Computed values

n = 3 Ruddlesden–Popper Ti₃Sr₄O₁₀, Ga substituting for Ti (GaTi) (site 2 of 2), x_Ga = 16.7% / HSE06 / theoretical energy of the lowest unoccupied state relative to the highest occupied state: 0.000 eV / largest atomic spin magnetic moment: 0.107 Bohr magnetons
Al₃Ga₅As₇Sb in Pm, no. 6, neutral As vacancy (VAs) (site 4 of 7), supercell of 32 atoms / PBEsol / theoretical energy of the lowest unoccupied state relative to the highest occupied state: 0.000 eV
B20 CoSi in P213, Mn substituting for Si, 1 in 16 / vdW-DF-cx (remark: doubtful: the moment doesn't fit the electron count, so bands are partly filled on this k-mesh) / theoretical energy of the lowest unoccupied state relative to the highest occupied state: 0.000 eV
Ga₂In₅P₃Sb₄ in Cm, no. 8, Si substituting for In (SiIn) (site 3 of 5), 1 out of 15 / SOGGA / theoretical energy of the lowest unoccupied state relative to the highest occupied state: 0.000 eV
C in R-3m, no. 166, substitutional S impurity (SC) (site 1 of 2), x_S = 6.25% / r2SCAN / theoretical energy of the lowest unoccupied state relative to the highest occupied state: 0.000 eV
Cu3PSe4 in Pmn21 / optB86b-vdW / theoretical energy of the lowest unoccupied state relative to the highest occupied state: 0.062 eV
VCs₂F₆ in Fm-3m, no. 225, Cr substituting for vanadium (Cr(V)), 1 out of 4 / HSE06 / theoretical energy of the lowest unoccupied state relative to the highest occupied state: 0.687 eV / total spin moment per cell: 5 Bohr magnetons / largest atomic spin magnetic moment: 1.998 Bohr magnetons
MnCsTe₂ in P-1, no. 2, Cd substituting for Mn (CdMn), 1 out of 8 / r2SCAN (remark: doubtful: the moment doesn't fit the electron count, so bands are partly filled on this k-mesh) / theoretical energy of the lowest unoccupied state relative to the highest occupied state: 0.000 eV
hexagonal La2O3 in P-3m1, Er substituting for La, 1 in 18 / DSH / theoretical energy of the lowest unoccupied state relative to the highest occupied state: 6.542 eV / total spin moment per cell: 3 Bohr magnetons / largest atomic spin magnetic moment: 2.998 Bohr magnetons
GaIn₂BAs₄ in Pmm2, no. 25, neutral As-on-In antisite defect (AsIn), supercell of 32 atoms / TPSSh / theoretical energy of the lowest unoccupied state relative to the highest occupied state: 0.000 eV
AgLaBaS₃ in C2/m, no. 12, neutral Ba-on-La antisite defect (BaLa), supercell of 36 atoms / HSE06 / theoretical energy of the lowest unoccupied state relative to the highest occupied state: 0.000 eV
Ga₆InAs₄Sb₃ in P1, no. 1, neutral Sb-on-As antisite defect (SbAs) (site 1 of 4), supercell of 28 atoms / LDA (remark: doubtful: the k-points may have missed a band edge, or a crossing of bands) / theoretical energy of the lowest unoccupied state relative to the highest occupied state: 0.124 eV
fergusonite YNbO4 in C2/c, Pd substituting for Nb, 1 in 8 / DD-RSH-CAM / theoretical energy of the lowest unoccupied state relative to the highest occupied state: 2.615 eV / total spin moment per cell: 1 Bohr magnetons / largest atomic spin magnetic moment: 0.262 Bohr magnetons
orthorhombic CuGeO₃ in Pmma, no. 51, As substituting for O (AsO) (3-fold site), 1 out of 18 / HSE06+D3(BJ) (remark: not the ground state) / theoretical energy of the lowest unoccupied state relative to the highest occupied state: 1.337 eV / total spin moment per cell: 3 Bohr magnetons / largest atomic spin magnetic moment: 0.766 Bohr magnetons
InSiTe₃ in P-31m, no. 162, Mn substituting for Te (MnTe), 1 out of 18 / r2SCAN+D3(BJ) (remark: doubtful: the moment doesn't fit the electron count, so bands are partly filled on this k-mesh) / theoretical energy of the lowest unoccupied state relative to the highest occupied state: 0.000 eV
Zn₂Hg₄Se₃Te₃ in Pm, no. 6, Cd substituting for Hg (CdHg) (site 4 of 4), 1 out of 8 / r2SCAN / theoretical energy of the lowest unoccupied state relative to the highest occupied state: 0.000 eV
ZnAu₂At₄ in P-42m, no. 111, Al substituting for Zn (AlZn), 1 out of 4 / PBEsol / theoretical energy of the lowest unoccupied state relative to the highest occupied state: 0.000 eV / theoretical largest eigenvalue gap in the neighborhood of the Fermi level: 0.248 eV
SnAgBaNaSe₄ in I-4, no. 82 / LDA / theoretical energy of the lowest unoccupied state relative to the highest occupied state: 0.571 eV
NbTe4 in C2/c, Co substituting for Nb, 1 in 6 / HSE03 (remark: doubtful: the moment doesn't fit the electron count, so bands are partly filled on this k-mesh) / theoretical energy of the lowest unoccupied state relative to the highest occupied state: 0.000 eV / total spin moment per cell: 2.998 Bohr magnetons / largest atomic spin magnetic moment: 2.281 Bohr magnetons
Cu₂SrO₂ in I4₁/amd, no. 141, Ir substituting for Sr (IrSr), x_Ir = 10% / HSE06 / theoretical energy of the lowest unoccupied state relative to the highest occupied state: 0.364 eV / total spin moment per cell: 3 Bohr magnetons / largest atomic spin magnetic moment: 1.601 Bohr magnetons
β-InSe, vanadium substituting for Se, 1 out of 16 / BEEF-vdW (remark: doubtful: the moment doesn't fit the electron count, so bands are partly filled on this k-mesh) / theoretical energy of the lowest unoccupied state relative to the highest occupied state: 0.000 eV
Li6Nb2O7 in P-1, P substituting for O (site 3 of 4), 3.57% P / HSE06 / theoretical energy of the lowest unoccupied state relative to the highest occupied state: 0.000 eV
corundum-type In₂O₃ in R-3c, no. 167, As substituting for O (AsO), 1 out of 24 / HSE06 / theoretical energy of the lowest unoccupied state relative to the highest occupied state: 1.120 eV / total spin moment per cell: 1 Bohr magnetons / largest atomic spin magnetic moment: 0.395 Bohr magnetons
GaAl3PAs3 in P3m1, neutral As vacancy (next to 3 Al and 1 Ga), 32-atom cell / PBEsol (remark: doubtful: the moment doesn't fit the electron count, so bands are partly filled on this k-mesh) / theoretical energy of the lowest unoccupied state relative to the highest occupied state: 0.000 eV